Sc2ZrW2ReOs2 [R-3m], (10-1-1) surface; DFT (r2SCAN); specific surface energy 2.8 J/m²
Li5Zn2GaN4 [I-4]; DFT (r2SCAN); calculated band gap 1.9 eV
CdNi₂O₄ [I4₁/amd], (001) surface; DFT (r2SCAN) (remark: may be polar); specific surface energy 1.1 J/m²
Pd5Tl3 [C2/c], (33-1) surface; DFT (r2SCAN); work function φ 4.3 eV
InLiS₄Zn₂ [I4̄]; r2SCAN+rVV10; bulk modulus 61 GPa
Al₉CsRh₂ [P6/mmm]; DFT (r2SCAN); mass per unit volume 4.12 g/cc; decomposition energy ΔEd (compound minus competing phases) 23 meV/atom; cohesive energy of the solid 4.11 eV per atom; density of states at the Fermi level 0.25 per eV per atom
ordered CoSe₀.₅S₁.₅ [P2₁]; DFT (r2SCAN); bulk modulus 110 GPa
GdBiV5O14(PO4) [P1]; hybrid DFT (HSE06); calculated band gap 4.1 eV
InHf3N5 [Cmcm]; r2SCAN, harmonic; minimum optical phonon frequency at q = 0 (r2SCAN, imaginary given as negative) -12 cm^-1; highest optical phonon frequency at the Gamma point calculated with r2SCAN without LO/TO splitting 707 cm^-1; minimum r2SCAN phonon frequency at cell-doubling zone-boundary points (negative if imaginary) -17 cm^-1; r²SCAN minimum phonon frequency (negative if imaginary, otherwise set to 0) -17 cm^-1; highest phonon frequency calculated with r2SCAN 711 cm^-1
TmV₃₁C₃₁H [C2/m]; DFT (r2SCAN) (remark: 4f moments left out); net spin moment 0.0 μ_B/atom
Cl₆PuRb [P3̄1c]; harmonic phonons (r2SCAN+U, with PBEsol+U's Born charges); lowest optical phonon frequency at Γ from r2SCAN+U (negative if imaginary) 9 cm^-1; highest Γ-point phonon frequency without LO-TO splitting (r2SCAN+U) 319 cm^-1; wavenumber of the softest cell-doubling mode from r²SCAN+U (negative when imaginary) -16 cm^-1; largest imaginary phonon frequency (r2SCAN+U, reported as negative, 0 if none) -16 cm^-1; maximum phonon frequency ω_max calculated with r²SCAN+U 319 cm^-1
Mn3FeCo4 [P4/mmm], (103) surface; DFT (r2SCAN); specific surface energy 2.5 J/m²
Cl₆PdTi [I2₁2₁2₁]; DFT (r2SCAN); net spin moment 0.0 μ_B/atom
PbAl2O4 [Ama2]; DFT (r2SCAN); heat of formation -2.7 eV per atom
H₁₀MgRb₂Si₂Zn₂ [P1̄]; DFT (r2SCAN); elastic shear modulus 13 GPa; Young's modulus 34 GPa
La₃Sb₂Te₃ [P6₃/mcm]; DFT (PBEsol); V/N 31 A^3/atom
Al₂As₂Cu₃In₃Se₆ [I4̄3m]; r2SCAN+rVV10; V/N 24 A^3/atom
Zr5Al13Ge2 [Immm], (512) surface; DFT (r2SCAN); specific surface energy 1.5 J/m²
1T-platinum disulfide; r2SCAN+rVV10; heat of formation -0.5 eV per atom [lab value: formation enthalpy = -108.8 kJ/mol]
YCo2Al [Pmma], double counting: fixed, kelvin: 600; r2SCAN+DMFT at 600 K with a fixed double counting; smaller of the magnetic-ion shares of the valence and conduction band edge states in DMFT, taken as 0 when no gap exists or a wide band sets it 0.00 %
Cu3MoO4 [P-1]; r2SCAN+U; highest magnetic moment on any atom 1.09 μB; magnetization 0.00 T
K6Ta3Ni3Zn4As10 [P-4m2]; r2SCAN+rVV10; energy cost of exfoliation per unit area (ΔE_exf) 20.1 meV/Å^2
Ge₂W₅ [I4/mmm]; DFT (r2SCAN); net spin moment 0.0 μ_B/atom
FeSnTa [F4̄3m], (110) surface; DFT (r2SCAN); specific surface energy 2.0 J/m²